Simulation summary

## MoCu2CsBr8 in C2/m
r2SCAN results
mean spins with what they induce (Cu): 0.61 μB
mean spins with what they induce (Mo): 2.22 μB

## CaMnO3 in Imma
r2SCAN results
mean spins with what they induce (Mn): 2.91 μB

## Ga3Fe2La3 in C2/m
r2SCAN results
mean spins with what they induce (Fe): 1.77 μB

## Os2MgSr3O9 in P-3m1
r2SCAN results
mean spins with what they induce (Os): 2.41 μB

## YCrB2O6 in R-3
r2SCAN+U results
mean spins with what they induce (Cr): 3 μB

## CrK2RbO4 in Fmm2
r2SCAN+U results
mean spins with what they induce (Cr): 1 μB

## AlCr2B2 in P4/mbm
r2SCAN results
mean spins with what they induce (Cr): 0.45 μB

## VNa3K3Br8 in R-3m
r2SCAN+U+rVV10 results
mean spins with what they induce (V): 3 μB

## Sr3NiRh2O9 in P-3m1
r2SCAN results
mean spins with what they induce (Ni): 1.84 μB
mean spins with what they induce (Rh): 2.07 μB

## Mn4CrV5 in P4/mmm
r2SCAN results
remark: may be wrong, to judge by measurements
mean spins with what they induce (Cr): 1.89 μB

## Pt2CoRb2Se4 in C2/m
r2SCAN+rVV10 results
mean spins with what they induce (Co): 1 μB

## BaLaNiSe3 in Cmcm
r2SCAN results
remark: With all its spins parallel, the crystal lies 43 meV per spin above this order in r2SCAN+rVV10, which is far more than in the model. So its spins don't follow the model, and none of these values can be relied on
mean spins with what they induce (Ni): 0.99 μB

## CrAlO3 in R-3
r2SCAN results
mean spins with what they induce (Cr): 2.9 μB

## CsMnInCl6 in P312
r2SCAN+U+rVV10 results
mean spins with what they induce (Mn): 5 μB

## Gd3LiSiS7 in P63
r2SCAN results
mean spins with what they induce (Gd): 7 μB

## Cs2RbFeC6N6 in P21/c
r2SCAN results
mean spins with what they induce (Fe): 1 μB